the learned potential PET-MAD (on structures that it relaxed and DFT didn't) run on Cu2ZnO2 [P41212], ion: Cu, by: vacancy finished: migration barrier for Cu by vacancies, by a learned potential = 0.53 eV, migration barrier for Cu by vacancies in all three directions, by a learned potential = 0.53 eV